tetragonal Nb3Ni11TlSb2 (P4/mmm, No. 123) was studied in DFT-r2SCAN, where its magnetic moment equals 0.00 μB/atom. Within DFT-r2SCAN, tetragonal ThAl4C4 (I4/m, No. 87) is found to have an average volume per atom of 12.5 Å³/atom. Within DFT-r2SCAN, hexagonal Zr6Pb3C4 (P-6m2, No. 187) is found to have a magnetic moment of 0.00 μB/atom. Ca2BN2H (Pnma) (gap: HSE06, wavelength: 589, thickness: 500) was studied in r2SCAN with independent particles and HSE06's gap, at long wavelengths, where its static refractive index in the independent-particle approximation equals 1.94 and its zero-frequency birefringence at the independent-particle level equals 0.187. the (10-12) hexagonal Ba3GaN3 surface (P6_3/m, No. 176) was studied in DFT-r2SCAN, where its γ_surf equals 0.49 J m⁻². SnWO4 (P213) was studied in DFT-r2SCAN, where its shear modulus G equals 17 GPa and its Young's modulus equals 40 GPa. Within r2SCAN+U+rVV10, WMoO6 (P21) is found to have a bulk modulus B0 of 49 GPa. Within r2SCAN+rVV10, Ti5S2 (I4/mmm) is found to have a bulk modulus B0 of 107 GPa. Neutral V_O in rhombohedral Rb2Ni2C6O15 (R-3c, No. 167) was studied in r2SCAN+U, where its change in net magnetic moment per vacancy equals 0.00 Bohr magnetons. cubic LaPd3S4 (Pm-3n, No. 223) was studied in DFT-r2SCAN, where its average volume per atom equals 19.4 Å³/atom. Within DFT-r2SCAN, the (211) B2 NiGa surface (treated as non-magnetic) is found to have an electron work function of 4.74 eV. orthorhombic MnMo17S36 (Amm2, No. 38) was studied in HSE06+D3, where its formation energy from the elements equals -0.91 eV atom⁻¹.